DFT results

Q: What does PBEsol give for the band of the O-H stretch of hydrogen-bonded OH bonded to Si (one mode per cell) at the reacting site before the step O-H* + O-HfBr3* → (O)2HfBr2* + HBr (earlier: HfBr4 binds at O-H and loses Br as HBr) on amorphous SiO2 slab bearing 4.1 OH per square nanometer of surface (in-plane cell area of 1.5 nm²) (remark: one small patch, and a learned potential made the glass)?
A: The average length of the bonds undergoing the stretching vibration is 0.993 Å.

Task: estimate the rev-vdW-DF2 result for the band of the N-H stretch of weakly hydrogen-bonded NH bonded to two Si (mixed with the antisymmetric N-H stretch of weakly hydrogen-bonded NH2 bonded to Hf and Si; one mode per cell) at the reacting site after the step N-H* + Hf(NMe2)4 → N-Hf(NMe2)3* + HNMe2 on β-Si3N4(0001) (NH2: 6.0 nm⁻², NH: 6.0 nm⁻²) (in-plane cell area of 1.5 nm²) (remark: the product may have lower forms).
Answer: average length of the bonds undergoing the stretching vibration 1.022 Å

Task: estimate the r2SCAN+rVV10 result for the band of the O-H stretch of OH bonded to two Hf (2 modes per cell) at the reacting site after the step O-H* + O-HfCl3* → (O)2HfCl2* + HCl (earlier: HfCl4 binds at O-H and loses Cl as HCl) on amorphous HfO2 slab bearing 6.7 OH per square nanometer of surface (in-plane cell area of 1.2 nm²) (remark: one small patch, and a learned potential made the glass; the product may have lower forms).
Answer: average length of the bonds undergoing the stretching vibration 0.964 Å and bond-projected interatomic force constant in Cartesian coordinates 48.8 eV/Å²

Task: estimate the PBEsol result for the band of the symmetric Ge-Si stretch of SiH2 bonded to two Ge (one mode per cell) at the reacting site before the step SiH2* → Si* + H2(g) (bridging the two atoms of one dimer (Ge and Ge)) on 1 ML Ge/Si(001)-2×1, otherwise H-covered (in-plane cell area of 2.4 nm²).
Answer: average length of the bonds undergoing the stretching vibration 2.347 Å

Q: What does PBEsol give for the band of the symmetric Ru-Si stretch of SiH bonded to three Ru (one mode per cell) at the reacting site after the step SiH3(NiPr2) → SiH3* + NiPr2* on bare Ru(0001) (1.0 nm² cell) (remark: the product may have lower forms)?
A: The average length of the bonds undergoing the stretching vibration is 2.336 Å.

Q: What does rev-vdW-DF2 give for the band of the symmetric C-H stretch of CH3 bonded to Al and Ir (one mode per cell) at the reacting site before the step Cl* + AlMe2* → AlMe2Cl (earlier: AlMe2Cl monomer dissociates at its bond to Cl) on uncovered (111) face of iridium (in-plane cell area of 1.0 nm²)?
A: The average length of the bonds undergoing the stretching vibration is 1.108 Å.

Q: What does r2SCAN+rVV10 give for the band of the O-H stretch of OH bonded to Ga (one mode per cell) at the reacting site after the step O-Si(SiCl3)Cl2* + H2O → O-Si(SiCl3)Cl(OH)* + HCl (earlier: Si2Cl6 binds at O-H and loses Cl as HCl; SiCl3 = trichlorosilyl) on amorphous InGaZnO4 slab bearing 6.9 OH per square nanometer of surface (in-plane cell area of 1.2 nm²) (remark: one small patch, and a learned potential made the glass; the product may have lower forms)?
A: The average length of the bonds undergoing the stretching vibration is 0.964 Å and the bond-projected interatomic force constant in Cartesian coordinates is 49.5 eV/Å².